formula; space group; system; functional; remark; smallest-magnitude principal component of A(²⁷Al) [MHz]; intermediate-magnitude principal value of the ²⁷Al hyperfine tensor [MHz]; principal ²⁷Al hyperfine coupling of largest magnitude [MHz]
wurtzite AlN; P63mc; Hf on Al's site next to Li on Al's site, charge 0, spin 1/2, about C1 symmetry, nucleus: Al with 4 N at 1.87 to 1.89 Å, 1.89 Å from the atom with the most spin, the lower in isotropic coupling's size of 2 such; hybrid DFT (HSE06); the isotropic part lacks core polarization; -25.3; -28.4; -29.2